Calculated properties

RPBE//rev-vdW-DF2 predicts that bond scission H₂O* → OH* + H* on Mo(110) bearing 1.1 coadsorbed toluene per nm² (slab cell with a surface area of 1.75 nm²) (remark: the clean surface's cell may differ in width) has a transition-state destabilisation relative to the clean surface, both energies referenced to the gas (positive = less stable) of 0.11 eV.

RPBE//rev-vdW-DF2 predicts that the reaction Ir(MeCp)(cod)* → Ir(MeCp)* + cod* on Ir(111) precovered with 5.0 O per nm² (1.61 nm² cell, cod: 1,5-cyclooctadiene) (remark: the barrier may be too high, as the path starts above the reactants' lowest state; DFT didn't follow the whole path; the clean surface's value is doubtful) has a transition-state destabilisation relative to the clean surface, both energies referenced to the gas (positive = less stable) of 0.61 eV.

r²SCAN+rVV10//rev-vdW-DF2 predicts that the reaction HCOOH* → HCO* + OH* on Rh(111) precovered with 1.3 hfac per nm² (1.57 nm² cell, hfac: hexafluoroacetylacetonate) (remark: the same calculation in rev-vdW-DF2 missed its lab check on clean surfaces' barriers; the barrier may be too high, as the path starts above the reactants' lowest state; the slab's lower magnetic state isn't used; the clean surface's value is doubtful; the clean surface's cell may differ in width) has a transition-state destabilisation relative to the clean surface, both energies referenced to the gas (positive = less stable) of -0.10 eV.

optB88-vdW//rev-vdW-DF2 gives the surface step CH₃OH* → CH₃* + OH* on Ru (0001) precovered by 1.9 (Cp) per nm² (slab cell with a surface area of 1.59 nm²) (remark: the same calculation in rev-vdW-DF2 missed its lab check on clean surfaces' barriers; the clean surface's cell may differ in width) a transition-state destabilisation relative to the clean surface, both energies referenced to the gas (positive = less stable) of 0.08 eV.